Formula, System, Theory, Remark, Result
Ru(0001) with 1 ML of H in fcc sites, "reacted Hf(OEt)4 (turned into C8H21HfO4 (with H from the slab, on Ru)), at a coverage of 0.63/nm²", r2SCAN on r2SCAN+rVV10 geometries, other products may be lower, work function with the adsorbate 4.25 eV
single aluminum vacancy near the interface of fully strained Al0.5Ga0.5N on (0001)-oriented GaN, "distance 1.6 Å into the Al0.5Ga0.5N from interface 1, Ga-face GaN(0001) against Al0.5Ga0.5N, site coordinated by 4 N", hybrid DFT (HSE06), one site in one model; this method missed its lab check, isotropic N-14 hyperfine coupling of the atom with the most spin (charge state -1) 18.6 MHz
amorphous form of In2O3, "O atom (of a hydroxyl; neighbours In at 2.23 Å (which has 5 O), In at 2.31 Å (5 O), In at 2.38 Å (5 O); H at 0.980 Å; 0.98 Å from the defect) at interstitial H (charge +1; as a hydroxyl; nearest metals In at 2.6 Å, In at 2.7 Å, In at 2.8 Å, In at 2.9 Å and In at 2.9 Å)", DFT (r2SCAN), "not checked against measurements; a learned potential made the glass; without the cell's charged background, about 0.2 eV higher per unit of positive charge; with the core hole its sign may differ", initial-state O 1s binding-energy shift (relative to its element's mean in the defect-free film) 0.83 eV; initial-state O 1s binding-energy shift (relative to the same atom without the defect) 1.46 eV
bare (110)-oriented NiAl surface, "ordered monolayer of the carboxylic acid C12H24O2 (R-COOH → RCOO* + ½ H2, R = undecyl), surface density 4.33 molecules per nm², 1 in each cell", optB88-vdW on rev-vdW-DF2 geometries, this kind of calculation missed its lab check; such changes were mostly too negative; noisy by about 0.05 eV, change in work function on coating -1.71 eV